Calculated properties

## BaMg2AuSi in I4mm
AM05 results
electronic DOS in a window of about ±0.4 eV centered on the Fermi energy: 0.422 states/eV per atom

## Y2AuCuSi2(11-20) surface in P-6m2, 6.3 Å thick
HSE12 results
calculated VBM–CBM gap: 0.0 eV

## TaNi5 in Cmmm, (100) surface, 3.6 Å film
DFT (r2SCAN) results
electronic DOS in a window of about ±0.2 eV centered on the Fermi energy: 1.048 states/eV per atom

## Ni3Pd3InSn in Pm
DFT (PBEsol) results
cell volume per atom: 14 Å3/atom

## Mo3Re2S10 in Cm, sheet, 1 layer
HSE06+D3(BJ) results
electron affinity (EA): 4.2 eV

## Ba2RuH6 in Fm-3m, neutral Ba vacancy, 36-atom cell, from the pure elements
MACE-MPA-0 (machine-learned potential) results
defect formation enthalpy ΔHf: 4.1 eV

## Ti5Hf2C2N5 in C2/m, neutral Hf vacancy, 42-atom cell
optB88-vdW results
electronic DOS in a window of about ±0.4 eV centered on the Fermi energy: 0.312 states/eV per atom

## In2Ga2PSb3(11-20) surface in P3m1, 8.7 Å thick
DFT (r2SCAN) results
ionization potential (IP): 5.1 eV

## RuCu2Al3 in P4/mmm, (101) surface, 14.2 Å film
DFT (r2SCAN) results
electronic DOS in a window of about ±0.2 eV centered on the Fermi energy: 0.294 states/eV per atom

## MgLa2Ir3Ga4 in P-4m2
DFT (r2SCAN) results
cell volume per atom: 20 Å3/atom

## EuTiO3Cl in C2/m
DFT (PBEsol) results
total magnetic moment per atom: 1.0 Bohr magnetons per atom

## Y2ZnSb4 in P-4m2
N12 results
electronic DOS in a window of about ±0.4 eV centered on the Fermi energy: 0.310 states/eV per atom

## KRbAg2O4 in Amm2
DFT (r2SCAN) results
cell volume per atom: 20 Å3/atom

## Ti4Mo3Al9 in P4/mmm, neutral vacant Ti site (Va_Ti) (site 3 of 3), 32-atom supercell
DFT (r2SCAN) results
average nearest-neighbor outward relaxation at the defect site: -0.044 angstrom
max. displacement of host atoms: 0.212 angstrom

## Sr2Bi2O2S3 in C2/m, P substituting for O, 1 in 6
ωB97X results
calculated widest band gap in the vicinity of the Fermi level: 5.732 eV
calculated gap between the highest occupied and lowest unoccupied levels: 5.732 eV
total spin magnetic moment of the cell: 1 Bohr magnetons
largest atomic spin magnetic moment: 0.370 Bohr magnetons

## SrGaSiH in P3m1
hybrid DFT (HSE06) results
remark: doubtful: it includes the strain energy of another functional's geometry
formation energy from the elements: -0.5 eV/atom

## HfPd2In in P4/mmm, Pb substituting for In, under +1.6% of biaxial strain in the (001) plane (on the ordered crystal's own axes), 1 in 8
SOGGA11 results
remark: doubtful: it includes the strain energy of another functional's geometry
energy of substitution: 0.3 eV

## NiCu3O6 in Cmmm
HSE12s results
largest atomic spin magnetic moment: 1.217 Bohr magnetons

## Nb2CSe2, 2D sheet
DFT (r2SCAN) results
cell parameter a: 3.335 angstrom
z_max − z_min of the atomic positions: 5.889 angstrom

## Sn3Ge3S4Se8, 2D sheet
r2SCAN+D3(BJ) results
average electron effective mass: 0.38 m_0

## ordered W0.5Mo0.5S2 in R3m, Al dopant on a Mo site (Al_Mo) (site 2 of 2), Al doping level: 25%
r2SCAN+D3(BJ) results
remark: doubtful: the cells may differ in a second way, such as a distortion that only some of them made, so their differences needn't come from the stated change
cell parameter a: 3.180 angstrom
c lattice constant: 73.75 angstrom
average distance from the dopant site to its 6 nearest neighbors: 2.364 angstrom
volumetric strain based on volume per atom: 0.251 %

## Sc4C2F3 in P-3m1, sheet, 2 layers
HSE06+D3(BJ) results
electronic DOS in a window of about ±0.2 eV centered on the Fermi energy: 0.262 states/eV per atom

## ordered PdIn0.75Al0.25 in P4/mmm
DFT (r2SCAN) results
cell parameter a: 3.141 angstrom
c lattice constant: 13.49 angstrom
density: 9.947 g/cm^3
average distance from each atom to its closest neighbor: 2.757 angstrom
min. internuclear distance: 2.644 angstrom

## La3NPSb(010) surface in P2_1/m, 12.9 Å thick
DFT (r2SCAN) results
average distance from each atom to its closest neighbor: 2.575 angstrom
geometric slab thickness excluding atomic radii: 10.72 angstrom
min. internuclear distance: 2.145 angstrom